Computed values

According to r²SCAN + SOC, electrons as charge carriers in 15R-zinc(II) sulfide has a maximum PF/τ at 300 K of 1.8 ×10¹⁰ W/(m K² s), a maximum PF/τ at 600 K of 5.0 ×10¹⁰ W/(m K² s) and a maximum PF/τ at 900 K of 8.8 ×10¹⁰ W/(m K² s).

At the r²SCAN + SOC level, mobile holes (h⁺) in Sr3Y2O6 (I4/mmm, tetragonal) shows a max. power factor/τ (Seebeck magnitude ≥ 100 μV/K, T = 300 K) of 6.0 ×10¹⁰ W/(m K² s).

At the r²SCAN + SOC level, holes in Ba3Al3P5 (R-3c) shows a maximum PF/τ at 300 K of 6.8 ×10¹⁰ W/(m K² s), a maximum PF/τ at 600 K of 7.8 ×10¹⁰ W/(m K² s) and a maximum PF/τ at 900 K of 8.1 ×10¹⁰ W/(m K² s).

According to HSE06 + SOC, mobile holes (h⁺) in anhydrite-type sodium perchlorate (remark: The holes are so heavy that they may hop rather than move in bands, which the calculation assumes) has a maximum PF/τ at 300 K of 22 ×10¹⁰ W/(m K² s), a maximum PF/τ at 600 K of 29 ×10¹⁰ W/(m K² s) and a maximum PF/τ at 900 K of 30 ×10¹⁰ W/(m K² s).

At the r²SCAN + SOC level, mobile holes (h⁺) in BZO (BaZrO3) (I4/mcm, tetragonal) shows a maximum PF/τ at 300 K of 35 ×10¹⁰ W/(m K² s), a maximum PF/τ at 600 K of 66 ×10¹⁰ W/(m K² s) and a maximum PF/τ at 900 K of 84 ×10¹⁰ W/(m K² s).

At the HSE06 + SOC level, mobile holes (h⁺) in zinc(II) oxide (ZnO) (P3m1, trigonal) shows a maximum PF/τ at 300 K of 13 ×10¹⁰ W/(m K² s), a maximum PF/τ at 600 K of 35 ×10¹⁰ W/(m K² s) and a maximum PF/τ at 900 K of 57 ×10¹⁰ W/(m K² s).

At the HSE06 + SOC level, electrons in Ba3SrSn2O6 (P-3m1) shows a max. power factor/τ (Seebeck magnitude ≥ 100 μV/K, T = 300 K) of 7.2 ×10¹⁰ W/(m K² s).

At the r²SCAN + SOC level, electrons as charge carriers in cubic cesium lead trichloride shows a maximum PF/τ at 300 K of 1.7 ×10¹⁰ W/(m K² s), a maximum PF/τ at 600 K of 4.8 ×10¹⁰ W/(m K² s) and a maximum PF/τ at 900 K of 10 ×10¹⁰ W/(m K² s).

At the HSE06 + SOC level, holes in CaBPO5 (P3121) shows a maximum PF/τ at 300 K of 20 ×10¹⁰ W/(m K² s), a maximum PF/τ at 600 K of 32 ×10¹⁰ W/(m K² s) and a maximum PF/τ at 900 K of 38 ×10¹⁰ W/(m K² s).

According to r²SCAN + SOC, holes in Ag2BeSnSe4 (I-4) (remark: The undoped crystal's own electrons and holes change the coefficient by 10 μV/K or more up to 10¹⁸ per cm³ at 900 K, and the second set's often at heavier doping and lower temperature too. Those values hang on the gap, and on giving electrons and holes the same relaxation time. r2SCAN usually makes a gap too narrow. HSE06 gives these bands a gap of 1.39 eV) has a max. power factor/τ (Seebeck magnitude ≥ 100 μV/K, T = 300 K) of 18 ×10¹⁰ W/(m K² s).

According to r²SCAN + SOC, electrons in Ca2TiO4 (I4/mmm) has a maximum PF/τ at 300 K of 9.8 ×10¹⁰ W/(m K² s), a maximum PF/τ at 600 K of 19 ×10¹⁰ W/(m K² s) and a maximum PF/τ at 900 K of 27 ×10¹⁰ W/(m K² s).

According to r²SCAN + SOC, electrons in Ag2Hf(PO4)2 (P-3) has a maximum PF/τ at 300 K of 3.2 ×10¹⁰ W/(m K² s), a maximum PF/τ at 600 K of 8.5 ×10¹⁰ W/(m K² s) and a maximum PF/τ at 900 K of 15 ×10¹⁰ W/(m K² s).

According to HSE06 + SOC, holes in chalcopyrite ZnGeP2 (I-42d) has a maximum PF/τ at 300 K of 14 ×10¹⁰ W/(m K² s), a maximum PF/τ at 600 K of 42 ×10¹⁰ W/(m K² s) and a maximum PF/τ at 900 K of 76 ×10¹⁰ W/(m K² s).

According to r²SCAN + SOC, mobile holes (h⁺) in CaLaGaO4 (Pnma, orthorhombic) (remark: The holes are so heavy that they may hop rather than move in bands, which the calculation assumes) has a maximum PF/τ at 300 K of 9.3 ×10¹⁰ W/(m K² s), a maximum PF/τ at 600 K of 12 ×10¹⁰ W/(m K² s) and a maximum PF/τ at 900 K of 12 ×10¹⁰ W/(m K² s).

According to r²SCAN + SOC, electrons as charge carriers in cobalt phosphosulfide (CoPS) (Pbca, orthorhombic) (remark: The undoped crystal's own electrons and holes change the coefficient by 10 μV/K or more up to 10¹⁸ per cm³ at 900 K, and the second set's often at heavier doping and lower temperature too. Those values hang on the gap, and on giving electrons and holes the same relaxation time. r2SCAN usually makes a gap too narrow. HSE06 gives these bands a gap of 1.88 eV) has a maximum PF/τ at 300 K of 21 ×10¹⁰ W/(m K² s), a maximum PF/τ at 600 K of 51 ×10¹⁰ W/(m K² s) and a maximum PF/τ at 900 K of 66 ×10¹⁰ W/(m K² s).

At the HSE06 + SOC level, mobile holes (h⁺) in MgBe2P2 (P-3m1, trigonal) shows a max. power factor/τ (Seebeck magnitude ≥ 100 μV/K, T = 600 K) of 22 ×10¹⁰ W/(m K² s).

According to HSE06 + SOC, holes in Ba(ClO3)2·H2O (C2/c) (remark: The holes are so heavy that they may hop rather than move in bands, which the calculation assumes) has a maximum PF/τ at 300 K of 10 ×10¹⁰ W/(m K² s), a maximum PF/τ at 600 K of 10 ×10¹⁰ W/(m K² s) and a maximum PF/τ at 900 K of 9.5 ×10¹⁰ W/(m K² s).

At the r²SCAN + SOC level, electrons as charge carriers in La5GaTe8 (I-4, tetragonal) (remark: The undoped crystal's own electrons and holes change the coefficient by 10 μV/K or more up to 10¹⁸ per cm³ at 900 K, and the second set's often at heavier doping and lower temperature too. Those values hang on the gap, and on giving electrons and holes the same relaxation time. r2SCAN usually makes a gap too narrow. HSE06 gives these bands a gap of 1.38 eV) shows a max. power factor/τ (Seebeck magnitude ≥ 100 μV/K, T = 300 K) of 2.9 ×10¹⁰ W/(m K² s).

According to HSE06 + SOC, electrons as charge carriers in Sr2AlSbO6 (Fm-3m, cubic) has a maximum PF/τ at 300 K of 2.3 ×10¹⁰ W/(m K² s), a maximum PF/τ at 600 K of 6.5 ×10¹⁰ W/(m K² s) and a maximum PF/τ at 900 K of 12 ×10¹⁰ W/(m K² s).

According to r²SCAN + SOC, electrons in BaPt2P3 (P21/c) (remark: The undoped crystal's own electrons and holes change the coefficient by 10 μV/K or more up to 10¹⁸ per cm³ at 300 K, up to 10²⁰ at 600 K and up to 10²⁰ at 900 K, and the second set's often at heavier doping and lower temperature too. Those values, of which some even have their sign reversed, hang on the gap, and on giving electrons and holes the same relaxation time. r2SCAN usually makes a gap too narrow. HSE06 gives these bands a gap of 0.46 eV) has a maximum PF/τ at 300 K of 9.9 ×10¹⁰ W/(m K² s), a maximum PF/τ at 600 K of 22 ×10¹⁰ W/(m K² s) and a maximum PF/τ at 900 K of 29 ×10¹⁰ W/(m K² s).

According to HSE06 + SOC, mobile holes (h⁺) in Bi3TaO7 (P-1, triclinic) has a maximum PF/τ at 300 K of 15 ×10¹⁰ W/(m K² s), a maximum PF/τ at 600 K of 24 ×10¹⁰ W/(m K² s) and a maximum PF/τ at 900 K of 26 ×10¹⁰ W/(m K² s).

At the HSE06 + SOC level, electrons as charge carriers in double perovskite Ba2ScNbO6 shows a maximum PF/τ at 300 K of 29 ×10¹⁰ W/(m K² s), a maximum PF/τ at 600 K of 69 ×10¹⁰ W/(m K² s) and a maximum PF/τ at 900 K of 110 ×10¹⁰ W/(m K² s).

At the r²SCAN + SOC level, electrons in PrSF (P4/nmm) shows a maximum PF/τ at 300 K of 3.1 ×10¹⁰ W/(m K² s), a maximum PF/τ at 600 K of 8.7 ×10¹⁰ W/(m K² s) and a maximum PF/τ at 900 K of 16 ×10¹⁰ W/(m K² s).

According to r²SCAN + SOC, electrons as charge carriers in SnTa2O6 (C2/c, monoclinic) has a maximum PF/τ at 300 K of 17 ×10¹⁰ W/(m K² s), a maximum PF/τ at 600 K of 22 ×10¹⁰ W/(m K² s) and a maximum PF/τ at 900 K of 23 ×10¹⁰ W/(m K² s).